[r²SCAN] Σ3 (110) twist grain boundary in rock-salt TaC (remark: not checked against measurements): work of separation W_sep to relaxed, clean crystal surfaces = 4.07 J m-2, Griffith work of fracture of the perfect crystal on the boundary planes = 6.85 J m-2
[transition-state theory on HSE06-D3(BJ)//r2SCAN+rVV10] amorphous SiO2 with 4.1 OH per nm², reaction O-H* + Mo(C6H6)2 → O-Mo(C6H6)(C6H6·H)* at a full inhibitor layer of (dimethylamino)trimethylsilane (bound by SiMe3(NMe2) + H* → SiC3H9* + C2H7N; 2.8 per nm²), 1.45 nm² cell, gas at 10 Pa (remark: not checked against measurements; a spectator ligand has slipped on or left its metal; a structure isn't fully relaxed; one patch of a glass that a learned potential made; the slab has a lower form; with estimated vibrations): log10 of the gross forward rate per site in s⁻¹ at 250 °C, not corrected for the reverse reaction = -29.2
[harmonic transition-state theory on rev-vdW-DF2] AlH(CH3)Cl* → AlHCl* + CH3* on the Al-terminated γ-TiAl (110) surface (remark: this method missed its lab check on barriers): log₁₀ of the forward rate constant k_f (s⁻¹) at 200 °C = 7.6, log₁₀ of the forward rate constant k_f (s⁻¹) at 300 °C = 8.4, log₁₀ of the forward rate constant k_f (s⁻¹) at 400 °C = 9.1, log10 of the reverse rate constant in s⁻¹ at 300 °C, per site at unit coverages = 11.2, base-10 logarithm of the reactive sticking coefficient at 300 °C = 0.0
[RPBE//rev-vdW-DF2] Ru(PF3)(a) → Ru(a) + PF3(a) on the RuAl(100) surface terminated by Al: activation energy (E_a) relative to the adsorbed reactant state = 1.55 eV
[r2SCAN+rVV10] ZrO2:(Sc,Ta) in the polar Pca2₁ phase, on 12.5% and 12.5% of cation sites respectively, σ = 0, single SQS configuration, Zr24Sc4Ta4O64: Born effective charge Z* of Sc (average) = 4.05 e, Born effective charge Z* of Zr (average) = 5.39 e, Born effective charge Z* of Ta (average) = 6.31 e, Born effective charge Z* of O (average) = -2.67 e
[r²SCAN] amorphous oxide with a metal composition of In:Ga:Zn = 2:2:1, O atom (bonded to 4 In; to 3 In without the defect; 2.59 Å from the defect) at interstitial H (charge -1; as H on metal; nearest metals In at 1.8 Å, In at 2.0 Å, Ga at 2.8 Å, In at 3.1 Å and Zn at 3.2 Å) (remark: not checked against measurements; a learned potential made the glass; usually not the lowest form at this charge; without the cell's charged background, about 0.2 eV higher per unit of positive charge; with the core hole its sign may differ): O 1s binding energy shift in the initial-state approximation, relative to the O mean in the pristine film = -0.25 eV, defect-induced initial-state shift in the O 1s binding energy of the same atom = 0.04 eV
[r2SCAN+rVV10//rev-vdW-DF2] N-transfer step from adsorbed CH2N to the W(110) surface, CH2N* → CH2* + N* (remark: not checked against measurements): reaction energy for separately adsorbed reactants and products = -0.96 eV
[RPBE on r2SCAN geometries] tetragonal WSi2 (space group I4/mmm), Al in solid solution, chemical potentials bounded by the elemental phases or spontaneous vacancy formation, competing compounds not considered (remark: not checked against measurements; may not be converged with the cell's size; this route is in doubt): W-rich equilibrium activation enthalpy of interstitial diffusion, with its most stable site as the zero of energy = 7.09 eV, Si-rich equilibrium activation enthalpy of interstitial diffusion, with its most stable site as the zero of energy = 6.64 eV
[r2SCAN-D4//ωB97X-D3(BJ)] the gas-phase ligand exchange MoF6 + AlCl3 → MoClF5 + AlCl2F (remark: not checked against measurements): ΔH_TS (298 K, singlet, step 2 of 2, vs. separated reactants) = -5.1 kJ/mol
[ωB97M-V/C-PCM//B3LYP-D4] the aqueous cleavage of the Si-Si bond of Si(OH)3-SiH3 (a cluster model of silicon) by water, 1 further explicit water, in pure water, associative path (remark: this method missed its lab check): overall free-energy barrier ΔG‡ (25 °C, largest climb from the reactants or any earlier minimum) = 123.6 kJ/mol, base-10 logarithm of the per-bond Eyring rate (s⁻¹) in neat water at 25 °C = -8.9
[r2SCAN+rVV10] germanium (100) surface in the 2×1 reconstruction with one hydrogen atom at each end of every dimer, etch step (*Ge)GeF3 + HF(g) + H2O(g) → *GeH + GeF4(g) + H2O(g) (HF breaking the last Ge-Ge back bond, with H2O as the proton's relay; once the site has reacted with 2 HF), lateral cell size: 1.28 nm² (remark: this method missed its lab check on barriers): reaction barrier measured from the adsorbed initial state = 2.09 eV, ΔE‡ measured from the separated reactants = 1.02 eV
[transition-state theory on rev-vdW-DF2//r2SCAN+rVV10] clean Ru(0001), (1,3-cyclohexadiene)(p-cymene)ruthenium adsorbed on a full inhibitor layer of butanethiol (bound by BuSH → C4H9S* + ½ H2; 5.7 per nm²), less one molecule per cell,, 1.57 nm² periodic slab model (remark: not checked against measurements; with estimated vibrations): decadic logarithm of the molecular desorption rate constant in s⁻¹ at 150 °C = 11.6
[r2SCAN-D4//ωB97X-D3(BJ)] gaseous TeHPh, name: hydrido(phenyl)tellurium (remark: not checked against measurements; the ion is at best metastable): adiabatic electron affinity E_ea = 0.13 eV, vertical electron detachment energy of the anion = 0.73 eV
[r²SCAN] NbAl3 (space group I4/mmm), cleavage on the (001) plane, D022 structure, cut between atomic planes 2.14 Å apart, with Al outermost on one side and Nb and Al on the other (remark: not checked against measurements): rigid W_sep (both faces together, unrelaxed) = 4.67 J m-2, critical cleavage stress σ_c for rigid separation = 30.0 GPa, critical opening δ_c at peak cohesive stress = 0.66 Å, rigid W_sep per broken bond = 0.54 eV
[B2GP-PLYP-D3(BJ)//ωB97X-D3(BJ)] splitting of a free C2HF molecule into neutral C2H and F fragments, parent molecule: fluoroacetylene (remark: not checked against measurements): BDE at 0 K = 5.62 eV
[LAK on r2SCAN geometries] reduced-density amorphous InGaZnO4 (ρ = 5.24 g cm⁻³), O atom (bonded to 1 Ga and 3 Zn; 3.22 Å from the defect) at an O vacancy (charge +2; the missing O was bonded to 1 Ga and 3 Zn; nearest metals Zn at 1.8 Å, Ga at 2.0 Å, Zn at 2.8 Å, Zn at 2.8 Å and In at 3.5 Å) (remark: such values missed their lab check; a learned potential made the glass; includes a lasting rearrangement of the glass): ¹⁷O C_Q = 2.24 MHz
[ωB97X-D3(BJ)] the gas-phase reaction Mo(MeCp)(CO)(NO) + B(OH)(OSiH3)2 → MoH(OB(OSiH3)2)(MeCp)(CO)(NO), second reactant: a molecular model of boron's hydroxyl; surface modeled: silica: net atomic charge of Mo in the product from Hirshfeld population analysis = 0.52 e
[CCSD(T)//ωB97X-D3(BJ)] gas-phase ligand exchange between Al(CH3)2Cl and SiCl4 to form Al(CH3)Cl2 and SiCl3CH3 (remark: not checked against measurements): ΔH‡(298 K) relative to separated reactants on the singlet surface = 93.7 kJ/mol
[optB88-vdW//rev-vdW-DF2] the reaction CH2C(C)CH2* → CH2CC* + CH2* on N-terminated ε-TaN(10-11) (remark: not checked against measurements): reaction energy for separately adsorbed reactants and products = -0.78 eV
[PBE0-D3(BJ)//ωB97X-D3(BJ)] H⁻ formation from gaseous InH2Br by electron-induced ion-pair dissociation, leaving InHBr⁺ (remark: not checked against measurements): thermodynamic energy threshold E_thr at 0 K = 9.46 eV
[GGA-PBEsol] polar orthorhombic (Pca21) HfO2 with Ce on 6.25% of the cation sites, clamped to the polar phase's (001) plane at 0% biaxial strain, in its own lowest orientation, one quasi-random Hf30Ce2O64 cell (remark: not checked against measurements): shortest lattice parameter of the pseudocubic cell = 5.045 Å, median of the three pseudocubic lattice parameters = 5.071 Å, max(a_pc, b_pc, c_pc) = 5.247 Å
[harmonic transition-state theory on r2SCAN+rVV10//rev-vdW-DF2] H-transfer step from adsorbed CH3CHCH2 to the Rh(211) surface, CH3CHCH2* → CH3CHCH* + H* (remark: the same calculation in rev-vdW-DF2 missed its lab check on barriers; the slab's lower magnetic state isn't used): log₁₀ of the forward rate constant k_f (s⁻¹) at 200 °C = 9.1, log₁₀ of the forward rate constant k_f (s⁻¹) at 300 °C = 9.8, log₁₀ of the forward rate constant k_f (s⁻¹) at 400 °C = 10.3, log10 of the reverse rate constant in s⁻¹ at 300 °C, per site at unit coverages = 8.4, base-10 logarithm of the reactive sticking coefficient at 300 °C = 0.0
[r2SCAN with half a core hole] amorphous oxide with a metal composition of In:Ga:Zn = 4:1:1, O atom (neighbours Ga at 1.88 Å (which has 4 O), In at 2.22 Å (6 O), Zn at 2.28 Å (5 O), In at 2.35 Å (6 O)), quenched sample no. 3, free of defects, convolved with a 1 eV broadening function, energies calibrated on the observed peak of ZnO (remark: not checked against measurements; a learned potential made the glass): O K-edge absorption cross section at the 1st of 3 peaks = 1.25 Mb, O K-edge absorption cross section at the 2nd of 3 peaks = 1.14 Mb, O K-edge absorption cross section at the 3rd of 3 peaks = 0.60 Mb
[r2SCAN+rVV10] a shorted capacitor of tetragonal (P4mm) BaTiO3 (001) between Ir-ended IrAl(001) electrodes, 16 cation planes thick, ending in TiO2 below and BaO above, CsCl-type IrAl strained to fit the film, abrupt single-domain model, polarized away from the top interface, planes counted from the interface that the polarization points away from (remark: not checked against measurements; the electrode is strained by up to 6.2%): layer-resolved out-of-plane cation–anion polar shift (cation layer 1) = 0.46 Å, layer-resolved out-of-plane cation–anion polar shift (cation layer 2) = 0.15 Å, layer-resolved out-of-plane cation–anion polar shift (cation layer 3) = 0.15 Å, layer-resolved out-of-plane cation–anion polar shift (cation layer 4) = 0.16 Å, layer-resolved out-of-plane cation–anion polar shift (cation layer 5) = 0.13 Å, layer-resolved out-of-plane cation–anion polar shift (cation layer 6) = 0.14 Å